Simulation summary

Q: What does HSE06 give for La on Hf's site next to Zr on Hf's site in monoclinic HfO2 (space group P21/c) (charge +2, spin 3/2, about C1 symmetry, nucleus: Hf with 7 O at 2.00 to 2.30 Å, 7.45 Å from the atom with the most spin) (remark: the isotropic part lacks core polarization)?
A: The isotropic hyperfine coupling constant of ¹⁷⁷Hf is -7.94 MHz and the ¹⁷⁷Hf anisotropic hyperfine parameter b (A∥ = a + 2b) is 0.41 MHz.